Calculated properties

amorphous InGaZnO4 (cooled at 3 K/ps), Ga atom (with a share of the trapped electrons; neighbours O at 1.87, 1.87 and 1.98 Å; nearest metal In at 2.60 Å; 1.51 Å from the defect) at an O vacancy holding one H (charge -1; as H on metal; the missing O was bonded to 2 In and 1 Ga; nearest metals Ga at 1.5 Å, In at 1.8 Å, In at 2.3 Å, Zn at 3.1 Å and Zn at 3.2 Å)
functional: LAK on r²SCAN geometries
remark: such values missed their lab check; a learned potential made the glass; it may ionize in a larger cell; metals trap two of the electrons, and in HSE06 such forms are almost never as stable as charge +1; the sign means little, as η is near 1
quadrupole coupling C_Q of ⁷¹Ga: -23.0 MHz
field-gradient asymmetry η: 0.89